First-principles data

Compound	Space group	System	Method	Remark	Result	measured
(001) scrutinyite-type SnO2 surface	-	10.6 Å thick	DFT-PBE	-	surface formation energy 1.4 J/m²	-
Ti2InN	P63/mmc	Zn substituting for In, 25% Zn	DFT (LDA)	-	near-Fermi-level density of states (DOS, window half-width ≈ 0.4 eV) 0.494 states/eV per atom	-
cobalt nickel silicide CoNiSi4	P4/mmm	-	PET-OMat-S (machine-learned potential)	-	volume per atom 13 Å³ per atom	-
Hf3S5Se	R3	free-standing 2D crystal, 3 layers thick	PET-OMat-S+D3(BJ) (machine-learned potential)	-	energy of cleavage 0.4 J/m²	-
Na2LiGaAs2	Cmce	(110) surface, 9.2 Å film	MACE-MPA-0 (machine-learned potential)	-	surface formation energy 0.5 J/m²	-
MoSSe	P-3m1	sheet, 4 layers	r2SCAN+rVV10	-	calculated minimum vertical band gap 1.716 eV	-
In3GaAl2As6	Pm	-	r2SCAN+D3(BJ)	doubtful: it includes the strain energy of another functional's geometry	heat of formation -0.4 eV/atom	-
intermetallic LiPdGa2	Fm-3m	Co on the Pd site (CoPd), 1 in every 8 substituted	DFT-PBE	doubtful: it includes the strain energy of another functional's geometry	substitutional energy 0.8 eV	-
(11-20) AlB2-type ScB2 surface	-	10.9 Å thick	BLYP	doubtful: it includes the strain energy of another functional's geometry	surface formation energy 2.6 J/m²	-
(001) GeSnO4 surface	P21/c	10.3 Å thick	PBE+D3	-	VBM depth below vacuum 7.2 eV	-
galena (PbS)	Fm-3m	-	DFT-PBEsol	-	calculated occupied-unoccupied gap 0.193 eV	-
Sc2CO	R-3m	neutral C vacancy, 28-atom cell, from the pure elements	DFT-r2SCAN	-	E_f 1.6 eV	-
ZrTi2N2O	I4mm	-	revPBE	-	calculated energy gap 0.0 eV	-
ilmenite-type ZnTiO3	R-3	(10-11) surface, 8.4 Å film	DFT-HSE06	-	calculated energy gap 4.4 eV	bulk ZnTiO3 (R-3): band gap = 3.06 eV
(001) orthorhombic PdSi surface	-	12.3 Å thick	DFT-PBE	-	average distance from each atom to its closest neighbor 2.445 angstrom; film thickness t from the outermost nuclear positions 11.18 angstrom; minimum interatomic distance 2.429 angstrom	-
magnesium zinc mercury telluride MgZn2HgTe4	I-42m	-	DFT-PBEsol	-	volume per atom 31 Å³ per atom	-